DFT results

Within optB88-vdW//r²SCAN+rVV10, the reaction O-H* + Ru(C6H6)(chd) → O-Ru(chd)(C6H6·H)* (Ru(C6H6)(chd) = (benzene)(1,3-cyclohexadiene)ruthenium) on amorphous SiO2 with 4.1 OH per nm² (1.45 nm² cell) (remark: r2SCAN+rVV10 missed its lab check on barriers; a lower path may exist; one patch of a glass that a learned potential made; the slab has a lower form) is found to have an activation barrier relative to the adsorbed state of 1.83 eV and a transition-state level, with the zero of energy at the separated reactants of 0.55 eV. Within HSE06 (partly with r²SCAN force constants) + T-matrix and Boltzmann transport, a Ta-on-In substitution in zinc-blende InP (charge +2, no free-carrier scattering, 1e20 defects/cm³) (remark: the same calculation in r2SCAN missed its lab check on dopants that give free carriers; the defect's scattering is probably a little low; from a small supercell, whose images affect the defect strongly) is found to have a phonon thermal conductivity at 300 K with defect-induced force-constant changes but no mass difference of 27.0 W/(m·K). Within DFT-PBEsol, polar orthorhombic (Pca21) HfO2 ((011) film at +2% biaxial strain, single domain, axis 1 the long one and 3 along the polarization as counted from fluorite) (remark: not checked against measurements) is found to have a piezoelectric stress constant e33 of -1.60 C/m2, a piezoelectric stress constant e31 of -2.76 C/m2, a piezoelectric stress constant e32 of -1.77 C/m2, a piezoelectric stress constant e15 of -0.53 C/m2 and a piezoelectric stress constant e24 of 0.59 C/m2. Within DFT-r2SCAN, a Ga vacancy near the interface of Al2O3 on GaN(0001) (3.4 Å into the GaN from interface 1, the Ga face, (0001), of GaN against Al2O3, at a site bonded to 4 N) (remark: one site in one model; the defect moves or rebonds away from this site; includes a wider rearrangement of the stack; not converged with the cell's size; the same calculation in HSE06 missed its lab check) is found to have an effective U for charge state +3 of 1.00 eV, an effective U for charge state +2 of 1.58 eV and an effective U for charge state +1 of -2.13 eV. Within optB88-vdW//rev-vdW-DF2, NO adsorbed on the (110) facet of Al3Ta with Al as the terminating layer (remark: the same calculation in rev-vdW-DF2 missed its lab check on binding energies) is found to have a G_ads (harmonic), 10 Pa, 200 °C of -1.41 eV, a G_ads (harmonic), 10 Pa, 300 °C of -1.15 eV and a G_ads (harmonic), 10 Pa, 400 °C of -0.89 eV. A Ga atom (neighbours O at 1.85, 1.86 and 1.87 Å; H at 1.63 Å; nearest metal In at 3.02 Å; 1.63 Å from the defect) at an O vacancy holding one H (charge +1; as H on metal; the missing O was bonded to 1 In, 1 Ga and 1 Zn; nearest metals Zn at 1.8 Å, Ga at 2.0 Å, In at 2.7 Å, Zn at 3.3 Å and Zn at 3.4 Å) in amorphous In-Ga-Zn oxide (In:Ga:Zn = 5:1:6) was studied in DFT-r2SCAN (remark: not checked against measurements; a learned potential made the glass; without the cell's charged background, about 0.2 eV higher per unit of positive charge; with the core hole its sign may differ), where its initial-state Ga 1s core-level binding energy shift relative to the Ga average in the defect-free film equals 0.32 eV and its initial-state contribution to the Ga 1s binding energy shift, referenced to the same atom with no defect present equals 0.44 eV. Within r²SCAN+rVV10, a surface N atom (bonded to H and 2 Si; 1.8 Å below the surface's top heavy atom; one of 5 alike) of amorphous Si3N4 with 4.3 F and 4.3 NH per nm² (remark: one small patch, and a learned potential made the glass; the surface is metastable, as it has a lower form) is found to have a d(N–H) of 1.01 Å, a shortest N–Si bond of 1.69 Å and a length of the longest nitrogen–silicon bond of 1.71 Å. Within DFT-HSE06, interstitial Zr in m-ZrO2 (charge -1, spin 1/2, about C1 symmetry, nucleus: Zr with 7 O at 2.04 to 2.29 Å, 3.37 Å from the atom with the most spin) is found to have a Voronoi spin population of the atom of 0.010 electrons, a s-projected spin magnetization within the atom's PAW sphere of 0.003 electrons and an atomic d spin population ρ_d (PAW sphere) of 0.008 electrons. A Br-on-Ge substitution in zinc-blende GeSi was studied in DFT-HSE06, where its distance between Br and its nearest neighbor Si in the +2 charge state equals 2.57 Å, its magnitude of the Br displacement from its lattice site for defect charge +2 equals 0.16 Å, its distance between Br and its nearest neighbor Si in the +1 charge state equals 2.57 Å, its magnitude of the Br displacement from its lattice site for defect charge +1 equals 0.09 Å, its distance between Br and its nearest neighbor Si in the 0 charge state equals 2.55 Å and its magnitude of the Br displacement from its lattice site for defect charge 0 equals 0.60 Å. Within harmonic transition-state theory on rev-vdW-DF2, the reaction cyclo[CH(SiI)CHCHCHCH]* → (Cp)* + SiI* on Si-terminated NbSi2(10-12) (remark: this method missed its lab check on barriers; the barrier may be too low, as DFT didn't follow the whole path) is found to have a base-10 logarithm of the forward reaction rate constant in s⁻¹ at 200 °C of 8.5, a base-10 logarithm of the forward reaction rate constant in s⁻¹ at 300 °C of 9.5 and a base-10 logarithm of the forward reaction rate constant in s⁻¹ at 400 °C of 10.2. a Pca2_1 HfO2(111) ferroelectric capacitor with Rh(111) electrodes under short-circuit boundary conditions (6 cation planes thick, fcc Rh strained to fit the film, abrupt single-domain model, polarization counted from cubic fluorite) was studied in r²SCAN+rVV10 (remark: the same calculation in HSE06 missed its lab check), where its φ_Bn at the interface where P points from the electrode into the film equals 2.34 eV, its Schottky barrier for electrons Φ_Bn (P toward the contact) equals 2.44 eV, its hole SBH at the interface on the tail side of the polarization vector equals 2.60 eV and its hole barrier height for polarization directed toward the interface equals 2.50 eV. Within HSE06 on r²SCAN geometries, an O atom (bonded to 4 In; 2.83 Å from the defect) at an O vacancy holding one H (charge +1; as H on metal; the missing O was bonded to 4 In; nearest metals In at 2.1 Å, In at 2.3 Å, In at 2.3 Å, In at 2.5 Å and Ga at 3.5 Å) in In-Ga-Zn oxide (amorphous, 3:1:2 metal atomic ratio) (remark: such values missed their lab check; a learned potential made the glass) is found to have a ¹⁷O quadrupolar coupling constant C_Q of -1.83 MHz. Within r²SCAN-D4//ωB97X-D3(BJ), gaseous ScMe (name: methylscandium) (remark: not checked against measurements; not a one-electron transition, so may not be a spectrum's first strong band) is found to have an ionisation energy (vertical) of 6.07 eV. Within transition-state theory on optB88-vdW//r²SCAN+rVV10, the reaction [C4H9O3P]H* + MoO2Cl2 → [C4H9O3P]MoO2Cl* + HCl at a full inhibitor layer of butylphosphonic acid (bound by BuPO3H2 + H* → PC4H10O3* + H2; 5.1 per nm²) on Si(100)-(2×1):H with one H per dimer atom (1.18 nm² cell, gas at 10 Pa) (remark: not checked against measurements; from a constrained structure, not a true saddle; the products lie above the transition state; with estimated vibrations) is found to have an Arrhenius parameter E_a for the rate constant from the adsorbed state at 400 °C of 1.44 eV, a lg(k/s⁻¹) for the reaction starting from the adsorbed state, 400 °C of 1.5 and a log10 of the probability of reaction per gas-surface collision at 400 °C of -13.2. Within rev-vdW-DF2, adsorbed H2S on bare Ni(100) (coverage 1.04 per nm², reacted: split into S (on Ni) and 2 × H (on Ni), 2 S-H bonds opened) (remark: the same calculation in r2SCAN+rVV10 missed its lab check; other products may be lower) is found to have an E_ads for reactive adsorption from the gas phase (negative if exothermic) of -3.83 eV. An O atom (bonded to 2 In and 1 Ga at 1.89 to 2.40 Å) in InGaZnO4 (amorphous, low density, 5.24 g/cm³) (defect-free, quenched sample 1) was studied in HSE06 on r²SCAN geometries (remark: such values missed their lab check; a learned potential made the glass), where its ¹⁷O quadrupolar coupling constant C_Q equals -3.00 MHz. Within r²SCAN+rVV10 + transition-state theory with a kT/h prefactor, a silicon dangling bond with two O back-bonds and one Si back-bond near the SiO2/Si(001) interface (model no. 2) (0.9 Å into the amorphous SiO2 from interface 1, total charge 0, reaction: Si-H + H2O → Si-OH + H2) (remark: one path at one site in one model; not checked against measurements) is found to have a log10 of the zero-point-energy-corrected forward reaction frequency in Hz (s⁻¹) at 125 °C of -3.5 and a log10 of the zero-point-energy-corrected forward reaction frequency in Hz (s⁻¹) at 400 °C of 3.4. Within RPBE//rev-vdW-DF2, the reaction CHC(O)CHCO* + O* → CC(O)CHCO* + OH* on Ru(10-11) is found to have a transition-state energy relative to the separately adsorbed reactants of 1.62 eV. Within PBEsol on r²SCAN geometries, Nb diffusion via vacancies in Nb2N [P-31m] (self-diffusion, rich limits set by the pure elements or spontaneous vacancies, ignoring other compounds) (remark: the same calculation in r2SCAN missed its lab check; diffusion in real samples may be far faster) is found to have an activation energy of diffusion with equilibrium vacancies, Nb-rich of 6.39 eV and an activation energy of diffusion with equilibrium vacancies, N-rich of 4.78 eV. the 180° domain wall on (010) in polar orthorhombic (Pca21) Hf0.5Zr0.5O2 (with the tetragonal pattern reversed and the polar layers in register, which is locally Pbca, cations ordered in planes that alternate along c, at -3% biaxial strain across the polar axis) was studied in DFT-PBEsol (remark: not checked against measurements), where its polarization step across the DW, with oxygen crossing the cation plane equals 130.2 μC/cm². Within DFT-HSE06, an As-on-Al substitution in α-Al2O3 [R-3c] (charge +1, spin 1/2, about C3 symmetry, nucleus: Al with 6 O at 1.85 to 1.97 Å, 3.54 Å from the atom with the most spin, mean of 3 alike) (remark: this charge is never the stable one; the isotropic part lacks core polarization) is found to have an isotropic hyperfine parameter a for ²⁷Al of 2.98 MHz and a ²⁷Al anisotropic hyperfine constant b (A∥ = a + 2b) of 0.61 MHz. Within DFT-r2SCAN, a Zn atom (bonded to 4 O at 1.92 to 2.02 Å) in amorphous oxide of In and Zn in the atomic ratio 1:2 (defect-free, quenched sample 1) (remark: such values missed their lab check; a learned potential made the glass) is found to have a QCC C_Q for Zn-67 of 29.5 MHz and a quadrupole asymmetry parameter η of 0.18. TS2 (In–As hydrolysis by H2O, InAs model cluster In(OH)2(H2O)-AsH2, aqueous phase) (3 further explicit waters, in pure water, hydrolysis; at this point: In-As breaks) was studied in B3LYP-D4/C-PCM, where its indium–arsenic separation along the bond to the leaving group equals 3.551 Å and its absolute value of the imaginary frequency equals 47 cm^-1. MoI4 + AlCl3 → MoClI3 + AlCl2I (gas-phase ligand exchange) was studied in CCSD(T)//ωB97X-D3(BJ) (remark: not checked against measurements), where its heat of reaction ΔH at 298 K equals 27.8 kJ/mol. Within PBE0-D3(BJ)//ωB97X-D3(BJ), the dissociation of an isolated AsO2F molecule into AsO2 and F⁻ upon capture of a free electron (remark: not checked against measurements) is found to have a thermochemical threshold at 0 K of 0.49 eV. tetragonal MoSi2(110)/TiN(111) CSL heterointerface (Ti-terminated TiN) with interstitial H (most stable interstitial site, one solute atom per 0.71 nm², matched at 4:9 surface cells, rotated by 0.1°, TiN strained by 0.9% and 0.6%) was studied in DFT-r2SCAN (remark: not checked against measurements; an idealized interface, with no sites tried inside the TiN), where its segregation energy, E_seg, with the solute at an interstitial site in bulk MoSi2 as reference (negative for attraction) equals -1.39 eV. the reaction Co(CO)3(NO)(g) + 9/2 SiH2I2(g) → CoSi2(s) + 5/2 SiI2(g) + 3 CO(g) + NH3(g) + H2O(g) + 4 HI(g) was studied in ωB97M(2) with measured sublimation enthalpies and rev-vdW-DF2's formation energy of the solid (remark: the same calculation in ωB97M-V missed its lab check), where its enthalpy change of the reaction at 298 K equals 4.81 eV. Within CCSD(T)//ωB97X-D3(BJ), MoF4⁻ formation through loss of neutral OH in DEA to gaseous MoF4(OH) (remark: not checked against measurements; some of this molecule's thresholds have a large triples correction) is found to have a thermochemical threshold at 0 K of 0.87 eV. Ti(CH3C(CH2)CH3)F3 adsorbed on Al-terminated Al3Ti(110) was studied in rev-vdW-DF2, where its longest Ti–F bond in the adsorbed species equals 2.05 Å. TaMo2B2 [P4/mbm] (r2SCAN structure) was studied in r²SCAN + Boltzmann transport with a constant mean free path (remark: this method missed its lab check), where its effective carrier density derived from the magnitude of the averaged Hall coefficient at 295 K equals 3.17 ×10²² cm⁻³ and its Hall mobility at 295 K divided by the mean free path in nm equals 1.93 cm²/Vs. the Be + Ne system (two neutral atoms in free space) (lowest electronic state found, positive if the Ne end is positive) was studied in scalar-relativistic r²SCAN, where its dipole moment μ at an interatomic distance of 2 Å equals 1.85 D, its dipole moment μ at an interatomic distance of 2.2 Å equals 1.30 D, its dipole moment μ at an interatomic distance of 2.4 Å equals 0.88 D, its dipole moment μ at an interatomic distance of 2.6 Å equals 0.58 D, its dipole moment μ at an interatomic distance of 2.8 Å equals 0.38 D and its dipole moment μ at an interatomic distance of 3 Å equals 0.24 D. Within r²SCAN+rVV10, the reaction hexyne → C6H9* + H* (by C-H scission; hexyne = 3-hexyne) on pristine Co(0001) (0.84 nm² cell) (remark: this method missed its lab check on barriers) is found to have an activation barrier relative to the adsorbed state of 0.64 eV and a transition-state level, with the zero of energy at the separated reactants of -2.52 eV.